Computed values

Task: estimate the DFT (PBEsol) result for Ba₂AuCu (space group Fm-3m) (constrained to the Ca₂AuCu lattice).
Answer: average DOS within approximately ±0.2 eV of the Fermi level 0.749 states/eV per atom, average v_F 5.287 10⁵ m/s, intraband plasma frequency ω_p (isotropic average) 6.242 eV and mean ρ_0 × λ over crystal directions 8.922 10⁻¹⁶ Ω m²

Task: estimate the PBEsol+SOC result for Mo₂RhIr (space group Pmmm) (remark: doubtful).
Answer: average DOS within approximately ±0.2 eV of the Fermi level 0.513 states/eV per atom

Task: estimate the r2SCAN+SOC result for Ba₄AgAs (space group P2/m).
Answer: average DOS within approximately ±0.2 eV of the Fermi level 0.868 states/eV per atom

Task: estimate the HSE06 hybrid DFT result for MnFePdGa (space group F-43m).
Answer: average DOS within approximately ±0.2 eV of the Fermi level 0.853 states/eV per atom, electron spin polarization in an energy window around E_F -68.89 % and largest atomic spin magnetic moment 4.193 μB

Q: What does DFT (PBEsol) give for La3Sb2Te (space group P-3m1) (on the lattice of Y3Sb2Te)?
A: The average DOS within approximately ±0.2 eV of the Fermi level is 0.328 states/eV per atom, the intraband plasma frequency ω_p (isotropic average) is 3.833 eV, the Drude ħω_p (ab-plane component) is 3.832 eV, the Drude ħω_p (c-axis component) is 3.837 eV, the mean ρ_0 × λ over crystal directions is 23.38 10⁻¹⁶ Ω m² and the ab-plane ρ × λ is 23.45 10⁻¹⁶ Ω m².

Task: estimate the HSE06 hybrid DFT result for Ta₄NiCo (space group I422).
Answer: average DOS within approximately ±0.2 eV of the Fermi level 0.723 states/eV per atom

Q: What does r2SCAN meta-GGA give for ZrCuGa₅ (space group P4/mmm)?
A: The average DOS within approximately ±0.2 eV of the Fermi level is 0.343 states/eV per atom.

Task: estimate the DFT-LDA result for HfTiSe₂Te₂ (space group P3m1) (under biaxial strain of +2% in the (0001) plane, other dimensions fixed).
Answer: average DOS within approximately ±0.2 eV of the Fermi level 0.360 states/eV per atom, energy relative to the unstrained structure 7.026 meV atom⁻¹ and mean in-plane stress (negative in compression) 2.265 GPa